Calculations on gaseous HfCl3(acac) (name: (acetylacetonato)trichlorohafnium) with binary-encounter-Bethe (BEB) theory on G0W0 levels//ωB97X-D3(BJ) (remark: not checked against measurements) yield a total cross section for ionization by electron impact at 12 eV of 0.679 Å², a total cross section for ionization by electron impact at 15 eV of 4.07 Å², a total cross section for ionization by electron impact at 20 eV of 10.6 Å², a total cross section for ionization by electron impact at 30 eV of 20.0 Å², a total cross section for ionization by electron impact at 50 eV of 27.7 Å² and a total cross section for ionization by electron impact at 70 eV of 29.4 Å².
Calculations on sulfur interstitial migration in AlTiN2 (space group I41/amd, tetragonal) (at rest S takes a site of N and pushes that atom out, at the highest saddle for diffusion within the (001) plane, S next to 1 N and 1 Al, host N displaced off the lattice sites) with r2SCAN meta-GGA (remark: rough, from a coarse k-mesh) yield a V_rel of 23.5 Å3.